Simulation summary

crystal & space group & case & functional & remark & surface energy per unit area [J/m2] & expt. \\
\hline
CuPt-ordered GaInAs2 & R3m & (11-20) slab, 4.2 Å thin film & PBEsol & doubtful: it includes the strain energy of another functional's geometry & 0.47 & - \\
tetragonal Fe2B & I4/mcm & (101) slab, 8.0 Å thin film & SevenNet-0 (machine-learned potential) & - & 2.79 & - \\
tetragonal CuO & P42/mmc & (101) slab, 15.1 Å thin film & LDA & doubtful: it includes the strain energy of another functional's geometry & 0.94 & - \\
rhombohedral W3Ta & R-3m & (0001) slab, 4.6 Å thin film & r2SCAN & doubtful: it includes the strain energy of another functional's geometry & 3.65 & - \\
trigonal In4Li5 & P-3m1 & (11-20) slab, 7.1 Å thin film & r2SCAN & doubtful: it includes the strain energy of another functional's geometry & 0.67 & - \\
CrRu2Si & Fm-3m & (110) surface, 4.1 Å film & PET-OMat-S (machine-learned potential) & not the ground state & 2.37 & - \\
CdZnO2 & P3m1 & (11-20) surface, 3.4 Å film & MACE-MPA-0+D3(BJ) (machine-learned potential) & - & 0.79 & - \\
rhombohedral Al3Cu4 & R-3m & (11-20) slab, 6.7 Å thin film & PBE & doubtful: it includes the strain energy of another functional's geometry & 1.37 & - \\
tetragonal SnSi2 & I4/mmm & (110) slab, 7.1 Å thin film & PBEsol & - & 0.75 & - \\
Zn2SSe & P3m1 & (11-20) surface, 3.9 Å film & PBE+D3(BJ) & doubtful: it includes the strain energy of another functional's geometry & 0.53 & - \\
BeZn2S3 & P3m1 & (11-20) surface, 5.5 Å film & r2SCAN & - & 0.55 & - \\
SnGe2S3 & P3m1 & (11-20) surface, 5.8 Å film & LAK & doubtful: it includes the strain energy of another functional's geometry & 0.15 & - \\
rock-salt ZrN & - & (110) slab, 6.5 Å thin film & PBEsol & doubtful: it includes the strain energy of another functional's geometry & 2.92 & - \\
MnRuP2 & Pmc21 & (010) surface, 12.2 Å film & PBE & - & 2.30 & - \\
NbW2Mo2 & Fmmm & (010) surface, 6.7 Å film & MACE-MPA-0 (machine-learned potential) & - & 2.88 & - \\
hcp Ni & P63/mmc & (0001) slab, 4.1 Å thin film & SevenNet-0 (machine-learned potential) & - & 1.88 & Ni (Fm-3m): mean surface energy 1.9 J/m² (at high temperature, weighted wire creep) \\